{"compound": "ScZnIn2", "space_group": "Ama2", "method": "DFT (r2SCAN)", "V_zz at the Sc nucleus [×10²¹ V/m²]": 1.54, "Sc-site field-gradient asymmetry parameter": 0.42, "size of the Sc NMR quadrupolar coupling C_Q [MHz]": 8.20, "highest-frequency Sc NQR line [MHz]": 1.72, "V_zz at the Zn nucleus [×10²¹ V/m²]": 1.73, "Zn-site field-gradient asymmetry parameter": 0.89}
{"compound": "Ba4Sr2Au", "space_group": "C2/m, monoclinic", "method": "DFT (r2SCAN)", "V_zz at the Sr nucleus [×10²¹ V/m²]": -4.40, "Sr-site field-gradient asymmetry parameter": 0.06, "size of the Sr NMR quadrupolar coupling C_Q [MHz]": 32.5, "highest-frequency Sr NQR line [MHz]": 5.41}
{"compound": "Cs3La3ZrSe8", "space_group": "R-3m, rhombohedral", "method": "r2SCAN+rVV10", "V_zz at the Cs nucleus [×10²¹ V/m²]": -12.2, "Cs-site field-gradient asymmetry parameter": 0.24, "size of the Cs NMR quadrupolar coupling C_Q [MHz]": 1.01, "highest-frequency Cs NQR line [MHz]": 0.215, "V_zz at the La nucleus [×10²¹ V/m²]": 6.72, "La-site field-gradient asymmetry parameter": 0.01}
{"compound": "Ag5Au5Al2", "space_group": "C2/m", "method": "DFT (r2SCAN)", "V_zz at the Al nucleus [×10²¹ V/m²]": 0.16, "Al-site field-gradient asymmetry parameter": 0.74, "size of the Al NMR quadrupolar coupling C_Q [MHz]": 0.584, "highest-frequency Al NQR line [MHz]": 0.161}
{"compound": "La2Y3Sn2", "space_group": "C2/m, monoclinic", "method": "DFT (r2SCAN)", "V_zz at the La nucleus [×10²¹ V/m²]": 5.94, "La-site field-gradient asymmetry parameter": 0.32, "size of the La NMR quadrupolar coupling C_Q [MHz]": 29.6, "highest-frequency La NQR line [MHz]": 6.27, "V_zz at the Sn nucleus [×10²¹ V/m²]": 6.45, "Sn-site field-gradient asymmetry parameter": 0.83}
{"compound": "Ba3Pt3Zn", "space_group": "Cmcm, orthorhombic", "method": "DFT (r2SCAN)", "V_zz at the Zn nucleus [×10²¹ V/m²]": 9.23, "Zn-site field-gradient asymmetry parameter": 0.84, "size of the Zn NMR quadrupolar coupling C_Q [MHz]": 27.2, "highest-frequency Zn NQR line [MHz]": 7.39}
{"compound": "C12H6N4O2Zn", "space_group": "Pc, monoclinic", "method": "r2SCAN+rVV10", "V_zz at the Zn nucleus [×10²¹ V/m²]": -3.53, "Zn-site field-gradient asymmetry parameter": 0.67, "size of the Zn NMR quadrupolar coupling C_Q [MHz]": 10.4, "highest-frequency Zn NQR line [MHz]": 2.91}
{"compound": "Y2CoSb", "space_group": "P21/m", "method": "DFT (r2SCAN)", "V_zz at the Co nucleus [×10²¹ V/m²]": -4.07, "Co-site field-gradient asymmetry parameter": 0.30, "size of the Co NMR quadrupolar coupling C_Q [MHz]": 41.4, "highest-frequency Co NQR line [MHz]": 8.78, "V_zz at the Sb nucleus [×10²¹ V/m²]": 2.00, "Sb-site field-gradient asymmetry parameter": 0.24}